Calculated properties

r2SCAN+rVV10 run on GaS (gallium(II) sulfide) in C2/m, no. 12 finished: B/G ratio = 1.61, longitudinal wave velocity = 3.84 km/s, S-wave velocity VS = 2.24 km/s, average elastic wave velocity vm = 2.48 km/s, θ_Debye = 265 K, glass limit of κ_lat = 0.59 W/m-K [lab value: GaS (hexagonal, P63/mmc): Debye temperature = 215 K]
DFT (r2SCAN) run on YMn2CP in Cmcm, no. 63 finished: reflectance at 450 nm = 42 %, reflectance at 550 nm = 47 %, reflectance at 633 nm = 48 %, reflectance at 650 nm = 48 %
DFT (r2SCAN) run on PaOsSn in P-62m, no. 189 finished: σ_abs/V for a small spherical nanoparticle in water at λ = 400–700 nm = 8.2 μm²/μm³, σ_abs/V for a small spherical nanoparticle in water at λ = 700–1350 nm = 3.3 μm²/μm³
DFT (r2SCAN) run on Y2Co2Ru in C2/c, no. 15 finished: C11 = 134 GPa, C12 = 77.3 GPa, C13 = 94.6 GPa, C22 = 130 GPa, C23 = 70.9 GPa, C33 = 157 GPa
DFT (r2SCAN) run on Mo2N (dimolybdenum nitride) in P63/mmc, no. 194 finished: average Bader volume per Mo atom = 13.6 Å³, average Bader volume per N atom = 8.9 Å³
r2SCAN+rVV10 shifted to the HSE06 gap run on RaHoAgS3 in C2/m, no. 12 finished: index of refraction at 589 nm approximately perpendicular to the bc-plane = 2.54, 589 nm refractive index for polarization 4° off the c-axis = 2.58, refractive index nb at 589 nm = 2.62
r2SCAN+rVV10 run on Tl2PtCl6 (thallium hexachloroplatinate) in Fm-3m, no. 225 finished: density-of-states mass of conduction electrons = 1.3 mₑ, effective density of states in the conduction band at 300 K = 3.7e+19 per cm³, CB1–CB2 separation = 0.93 eV, hole mass = 1.6 mₑ, effective hole mass for density of states calculations = 15 mₑ, effective valence band density of states (300 K) = 1.5e+21 per cm³
DFT (r2SCAN) run on Ca2ScNpN4 in P2/m, no. 10 finished: mean atomic volume = 13.9 Å^3/atom
DFT (r2SCAN) run on Na2PdPtIn4 in Amm2, no. 38 finished: 4d orbital population per Pd atom (occupied states) = 9.4, DOS-weighted average of E − EF over occupied Pd 4d states = -3.04 eV, 5d orbital population per Pt atom (occupied states) = 9.1, DOS-weighted average of E − EF over occupied Pt 5d states = -3.07 eV, 5s orbital population per In atom (occupied states) = 1.2, DOS-weighted average of E − EF over occupied In 5s states = -5.57 eV
DFT (r2SCAN) run on Y2Zn2GeSi in Pmmn finished: ρ × λ (worst axis) = 20.9 ×10⁻¹⁶ Ω m²
DFT (r2SCAN) run on Y3Zn9Ge2 in Immm, no. 71 finished: reflectance at 450 nm = 57 %, reflectance at 550 nm = 58 %, reflectance at 633 nm = 57 %, reflectance at 650 nm = 57 %
DFT (r2SCAN) run on Sr4NiSn8 in Pmm2 finished: mean net atomic charge of Sr from Bader analysis = 1.32 e, mean net atomic charge of Ni from Bader analysis = -0.57 e, mean net atomic charge of Sn from Bader analysis = -0.59 e